interstitial H near the interface of nitrided SiO2 on the polar faces of 4H-SiC, 1.0 Å into the 4H-SiC from interface 1, the Si face, (0001), of 4H-SiC against nitrided SiO2, bonded to 1 C + 1 Si at charge +1, bonded to 2 Si at charge -1 by HISS (remark: one site in one model; its depth differs with its charge; the same calculation in HSE06 missed its lab check) -> transition level above valence band of 4H-SiC (+1/-1) 2.36 eV